DFT results

With HSE06, we obtain for Be (P63/mmc) (+5.4% shear strain between [0001] and [11-20]) a theoretical band-gap energy of 0.00 eV. Experimentally, unstrained Be (P63/mmc) has a band gap of 0 eV (a metal, no gap).

Calculations on tetragonal bismuth oxyselenide (Bi₂O₂Se) (I4/mmm, #139) (+1.5% isotropic strain within the (110) plane) with r2SCAN yield a theoretical band-gap energy of 0.77 eV.